Calculations on PbZrO4 (I41/a) with r²SCAN yield a ρ of 8.24 g cm⁻³, a ΔE vs. competing phases of 47 meV per atom and an E_coh per atom of 5.62 eV/atom.
Calculations on tetragonal tungsten oxide (WO₃) (P4̄2₁m) with r2SCAN+U yield a ρ of 6.73 g cm⁻³ and a ΔE vs. competing phases of 9 meV per atom. As measured, WO3 (monoclinic, P21/c) has a density of 7.2 g/cm³.